1. Ta4WMoRu2 (space group Amm2): vdW-DF3-opt1 (remark: doubtful: it includes the strain energy of another functional's geometry) formation energy per atom -0.3 eV per atom
2. HfS8Ti2V (space group P3m1): r2SCAN+rVV10 cell volume per atom 20 Å^3/atom
3. PbSiSn2 (space group C2): rev-vdW-DF2 formation energy per atom 0.2 eV per atom
4. MgGa2GeN4 (space group I-42m), -1.5% uniaxial strain along [001]: r²SCAN cell volume per atom 11 Å^3/atom
5. AsCuMn (space group P4/nmm), -2% isotropic strain within the (001) plane: GGA-PBEsol (remark: not the ground state) lattice strain perpendicular to the (001) planes 1.593 %
6. L10 CoPt (space group P4/mmm): GGA-PBEsol frequency of the lowest Γ-point optical mode (negative values denote imaginary frequencies) 162.4 cm^-1
7. CoSe2 (space group Pnnm), on the lattice of CoTe2: HSE06 theoretical Eg 0.0 eV [measured: unstrained CoSe2 (pyrite, Pa-3): band gap 0 eV (a metal, no gap)]
8. MoP (space group P-6m2): r2SCAN+rVV10 c-axis resistivity–mean free path product 9.159 10⁻¹⁶ Ω m²
9. Ag3Y2 (space group I4/mmm): GGA-PBEsol ab-plane ρ × λ 13.10 10⁻¹⁶ Ω m², c-axis resistivity–mean free path product 14.73 10⁻¹⁶ Ω m², Poisson's ratio (Hill) 0.346, longitudinal sound velocity vl (polycrystalline) 3.924 km s⁻¹, shear sound speed (polycrystalline) 1.904 km s⁻¹, Debye temperature (elastic) 228.9 K
10. CdHg4Se2Te3 (space group Imm2): SOGGA cell volume per atom 32 Å^3/atom
11. NaSnP (space group R3m): HSE06 formation energy per atom -0.3 eV per atom
12. K2CuIrH6 (space group P-3m1), +0.5% biaxial strain in the (0001) plane: HSE06 lattice strain perpendicular to the (0001) planes 0.002 %
13. Cu3Hg2S3Te2 (space group R3m): MACE-MPA-0 (machine-learned potential) (remark: without LO-TO splitting) top zone-centre optical mode 300 cm^-1
14. Br6GeRbSb (space group P312), uniaxial strain ∥ [0001]: +1%: r²SCAN unit cell dimension a 7.223 Å, c lattice constant 7.704 Å, theoretical density 3.622 g/cc, average nearest-neighbor distance 2.890 Å, shortest Ge–neighbor distance in the first coordination shell 2.819 Å, longest Ge bond length in the first coordination shell 2.819 Å
15. AuKO2 (space group Cmcm): r²SCAN theoretical density 5.841 g/cc, average nearest-neighbor distance 2.176 Å, unit cell dimension a 4.210 Å, lattice constant b 12.02 Å, c lattice constant 6.023 Å, mean bond length between the K site and its 6 nearest neighbours 2.769 Å [measured: AuKO2 (Pmmm): density 7.06 g/cm³ (X-ray powder diffraction)]
16. Pt2RhSn (space group P4/mmm), uniaxial strain ∥ [110]: +2.4%: HSE06 theoretical Eg 0.0 eV
17. BiAsSe3 (space group R3m): vdW-DF3-opt1 me* 0.19 m0
18. Zn6Te5S (space group Cm), +2% biaxial strain in the (001) plane, other dimensions held: r2SCAN+D3(BJ) theoretical min. direct gap 0.985 eV
19. BaLiSb2Sc (space group I-4m2): TASK me* 0.48 m0
20. α-B (space group R-3m): PET-OMAD-S (machine-learned potential) GH 210.7 GPa, Hill-averaged Young's modulus 464.6 GPa, c11 449.5 GPa, c12 60.67 GPa, c13 42.70 GPa, c33 569.1 GPa [measured: B (amorphous): Young's modulus 441 GPa (rods, about 99 wt% boron); B (phase not stated): shear modulus 201 GPa (ceramic, ultrasonic velocity)]
21. Cs2RbKI4 (space group Cmmm): r²SCAN relative permittivity εr (electronic contribution, averaged over directions) 2.644, static refractive index n(0) averaged over directions 1.626
22. Ti6RuTe2 (space group P-62m): PBEsol+SOC N(E) within ~0.2 eV of EF 1.078 states/eV per atom
23. Hf2S5SeZr (space group Cm): GGA-PBEsol me* 0.50 m0
24. Mn2Ge (space group P63/mmc), +3% shear strain between [0001] and [11-20]: LDA N(E) within ~0.2 eV of EF 1.115 states/eV per atom, spin polarization P close to the Fermi level -23.72 %, maximum atom-resolved spin moment 2.384 μB